Computed values

formula & space group & system & functional & result & experimental value \\
\hline
YB4 & P4/mbm & - & r²SCAN & rigidity modulus 149 GPa; modulus of elasticity in tension 352 GPa & Young's modulus 350 GPa \\
Cs8PdI6 & I4/mmm & (114) surface & r2SCAN+rVV10 & surface energy 0.22 J/m^2 & - \\
MgSc2O4(100) & Fd-3m, #227 & - & GGA-PBEsol & surface energy 1.19 J/m^2 & - \\
IrTe3 & Im-3 & - & r2SCAN+rVV10 & rigidity modulus 8 GPa; modulus of elasticity in tension 24 GPa & - \\
Ca2AuO2Cl & R-3m & - & HSE & calculated lowest direct bandgap 4.03 eV; calculated E_g (with SOC) 3.71 eV & - \\
Pd3B(001) & C2/m, #12 & slab: large & BEEF-vdW, on RPBE's structures & E_ads(H) from BEEF-vdW -0.09 eV; E_ads(S) from BEEF-vdW -1.14 eV; BEEF-vdW adsorption energy difference (H minus S) 1.05 eV & - \\
ZnAl4As4Se & R3m, #160 & - & r²SCAN & rigidity modulus 42 GPa; modulus of elasticity in tension 105 GPa & - \\
Be5CN2 & I-4m2 & - & r²SCAN & bulk modulus 201 GPa & - \\
silver antimony diselenide & R-3m, #166 & - & r2SCAN+rVV10 & net magnetization 0.00 μB per atom & - \\
CaYCrNbO6 & Pc, #7 & - & r²SCAN & net magnetization 0.00 μB per atom & - \\
NaCl-type chromium monocarbide & - & - & r²SCAN & calculated band gap E_g 0.00 eV & - \\
SrSc3O5 & Cmcm, #63 & - & r²SCAN & ΔE_f -3.52 eV per atom & - \\